[r2SCAN+rVV10] BaTiO3 in the perovskite structure with 6 Ca and 6 Zr substituting for Ba and Ti, respectively, per 8 f.u., one quasi-random structure, cell and atomic positions fully optimized (remark: not checked against measurements; the perovskite cell's tilts and polarity may come from its cation order): total energy relative to the perovskite end members (0.25 BaTiO3 + 0.75 CaZrO3) = 140.0 meV per formula unit